First-principles data

| Compound | Space group | Case | Method | Remark | Bare in-plane plasma frequency ωp,ab [eV] |
|---|---|---|---|---|---|
| β-LiAl | Fd-3m | -1.5% uniaxial strain along [111] | PW91 | doubtful | 3.037 |